DFT results

Compound & Symmetry & System & Functional & Remark & Result \\
\hline
Si2N2O & Cmc21 & +3% biaxial strain in the (001) plane & DFT-r2SCAN & - & lowest optical-branch frequency at the BZ center (negative for an imaginary mode) 196.6 cm^-1 \\
SnSi2Ge3 & P3m1 & - & GFN1-xTB (tight binding) & - & lowest optical-branch frequency at the BZ center (negative for an imaginary mode) 38.76 cm^-1 \\
Sn$_{2}$ZrHfSe$_{8}$ & - & free-standing 2D crystal & MACE-MPA-0 (machine-learned potential) & - & lowest optical-branch frequency at the BZ center (negative for an imaginary mode) 36.19 cm^-1 \\
HgPb$_{2}$S$_{2}$Te & P3m1, no. 156 & - & DFT-r2SCAN & - & lowest optical-branch frequency at the BZ center (negative for an imaginary mode) 28.04 cm^-1 \\
GaBP$_{2}$ & P3m1, no. 156 & - & SCAN & - & lowest optical-branch frequency at the BZ center (negative for an imaginary mode) 116.3 cm^-1 \\
TiSiO4 & Cmmm & +1.5% biaxial strain in the (001) plane & DFT-PBEsol & doubtful & lowest optical-branch frequency at the BZ center (negative for an imaginary mode) -34.48 cm^-1; mean electronic dielectric constant ε$_{∞}$ 5.801 \\
niobium phosphide & I4$_{1}$md, no. 109 & - & PET-OMat-S (machine-learned potential) & - & lowest optical-branch frequency at the BZ center (negative for an imaginary mode) 177.6 cm^-1 \\
Ru$_{2}$LaKO$_{6}$ & Amm2, no. 38 & (001) plane strained biaxially by +4.5%, remaining dimensions unchanged & MACE-MPA-0+D3(BJ) (machine-learned potential) & - & lowest optical-branch frequency at the BZ center (negative for an imaginary mode) 76.16 cm^-1 \\
Al$_{2}$GaInO$_{6}$ & R3, no. 146 & - & SevenNet-l3i5 (machine-learned potential) & - & lowest optical-branch frequency at the BZ center (negative for an imaginary mode) 152.8 cm^-1 \\
ZnSnO2 & P4mm & at 2 GPa & PBE+D3 & - & lowest optical-branch frequency at the BZ center (negative for an imaginary mode) 145.7 cm^-1 \\
lithium iodide & I4/mmm, no. 139 & - & DFT (LDA) & - & lowest optical-branch frequency at the BZ center (negative for an imaginary mode) 44.85 cm^-1 \\
AlGa$_{2}$Sb$_{3}$ & Imm2, no. 44 & +2% uniaxial strain parallel to [100] & DFT-PBE & - & lowest optical-branch frequency at the BZ center (negative for an imaginary mode) 54.00 cm^-1 \\